First-principles data

## Pb5Se4Te in C2/m
HSE06 results
theoretical Eg (direct): 0.884 eV

## monoclinic ordered GaAl₀.₅In₀.₅NAs in Pm
r²SCAN results
theoretical density: 5.555 g/cm3
mean nearest-neighbour (NN) spacing: 2.081 Å
a-axis lattice constant: 5.113 Å
lattice parameter b: 3.641 Å
cell length c: 7.373 Å
β angle of the conventional unit cell: 91.28 degrees

## rhombohedral strontium hexafluorogermanate in R3̄m
PBEsol+U results
volume: 12.5 Å³/atom

## tetragonal NaAgAl₂S₄ in I4̄, biaxially strained by +1% in the (001) plane
CHGNet 0.3.0 (machine-learned potential) results
remark: without LO-TO splitting
top zone-centre optical mode: 351 1/cm

## CsAgMgTe2 in I-4m2, +3% uniaxial strain along [100], other dimensions held
PET-OMat-S (machine-learned potential) results
strain energy per atom: 4.078 meV atom⁻¹
uniaxial tensile stress (negative in compression): 1.232 GPa

## orthorhombic SrPdH₄ in Immm
r²SCAN results
remark: without LO-TO splitting
top zone-centre optical mode: 1962 1/cm

## MgInZr8Au2 in I4/mmm
r²SCAN results
mean density of states in a window of roughly ±0.4 eV centred on EF: 0.782 states/eV per atom

## tetragonal ordered Si₀.₁Ge₀.₉ in I4̄m2, +1.6% axial strain along [110] at fixed cross-section
GFN1-xTB (tight binding) results
softest optical mode frequency at q = 0 (negative if unstable): 50.30 1/cm